Computed values

crystal; space group; case; functional; remark; result
Mo₃Si; Pm3̄n, No. 223; point defect P_Mo; r²SCAN; not checked against measurements; "formation energy relative to that of P's most stable site (extreme Mo-rich limit, where a native defect costs no energy) 3.31 eV; formation energy relative to that of P's most stable site (extreme Si-rich limit, where a native defect costs no energy) 0.00 eV; formation energy relative to that of P's most stable site (chemical potentials midway between their two extremes) 1.36 eV"
CH₃C(O)CHC(CH₂)O(a) → CH₃C(O)CHC(CH)O(a) + H(a) on the Si-terminated (111) face of CoSi₂; -; -; harmonic transition-state theory on RPBE//rev-vdW-DF2; the surface itself rearranges; "log10 of the forward rate constant in s⁻¹ (200 °C) 5.3; log10 of the forward rate constant in s⁻¹ (300 °C) 6.6; log10 of the forward rate constant in s⁻¹ (400 °C) 7.6; log10 of the backward rate constant in s⁻¹ (300 °C, per site at unit coverages) 6.5"
sinoite (Si₂N₂O); -; point defect V_Si, charge -3, spin 1/2, about C1 symmetry, nucleus: Si with 3 N at 1.63 to 1.77 Å and 1 O at 1.65 Å, 3.01 Å from the atom with the most spin; PBEsol on HSE06 geometries; the isotropic part lacks core polarization; "isotropic ²⁹Si hyperfine coupling a 11.5 MHz; axial ²⁹Si hyperfine coupling b (A∥ = a + 2b) 0.72 MHz"
amorphous multicomponent oxide with In, Ga and Zn cations in a mole ratio of 10:1:1; -; O atom (neighbours Zn at 1.99 Å (which has 5 O), In at 2.00 Å (5 O), In at 2.05 Å (5 O)), melt-quench model no. 2, without defects, 1 eV smearing, energy calibration from the experimental ZnO peak position; r2SCAN with a full core hole; "such values missed their lab check; a learned potential made the glass"; "onset of the O K-edge absorption (where the cross-section reaches 0.25 Mb) 531.05 eV; centroid of the O K-edge absorption (over 528 to 548 eV) 538.70 eV; peak energy of the O K-edge absorption (1st of 5 peaks) 532.5 eV; peak energy of the O K-edge absorption (2nd of 5 peaks) 534.6 eV; peak energy of the O K-edge absorption (3rd of 5 peaks) 536.3 eV; peak energy of the O K-edge absorption (4th of 5 peaks) 537.9 eV"
CF₂ adsorbed on hydroxylated monoclinic HfO₂(1̄11) with 2.3 × 10¹⁴ terminal and 2.3 × 10¹⁴ bridging OH per cm²; -; coverage 0.76 per nm², reacted: split into CHF (with H from the surface, on O) and F (on Hf), 1 C-F bond opened; ωB97M-V//r2SCAN+rVV10; "not checked against measurements; other products may be lower"; reactive adsorption energy from the gas (negative if exothermic) -2.65 eV
OH-terminated amorphous Al₂O₃ (7.2 OH nm⁻²); -; "bis(ethylcyclopentadienyl)ruthenium adsorbed on a full inhibitor layer of acetic acid (bound by AcOH + OH* → C2H3O2* + H2O; 5.4 per nm²), 1.11 nm² periodic slab model"; transition-state theory on r2SCAN+rVV10; "not checked against measurements; crowded by its periodic images; one patch of a glass that a learned potential made; the reference layer relaxed to a lower form; the slab has a lower form; with estimated vibrations"; "Arrhenius activation energy of molecular desorption (250 °C) 0.71 eV; log10 of the prefactor of molecular desorption in s⁻¹ (250 °C) 18.2; log10 of the rate constant of molecular desorption in s⁻¹ (150 °C) 9.8; log10 of the rate constant of molecular desorption in s⁻¹ (250 °C) 11.4; log10 of the rate constant of molecular desorption in s⁻¹ (350 °C) 12.5"
gas-phase dissociative ionization e⁻ + TiEtCl2 → TiEtCl + Cl⁺ + 2 e⁻; -; -; CCSD(T)//ωB97X-D3(BJ); not checked against measurements; thermochemical threshold energy at 0 K 17.86 eV
gas-phase ion-pair formation e⁻ + InH2Me → InHMe⁺ + H⁻ + e⁻; -; -; ωB97M-V//ωB97X-D3(BJ); not checked against measurements; thermochemical threshold energy at 0 K 8.51 eV